Calculated properties

Calculations on Cs₂AlGaS₄ (C2, no. 5) with DFT (PBEsol) yield a mean Cs-site bond distance (CN = 12) of 3.880 Å.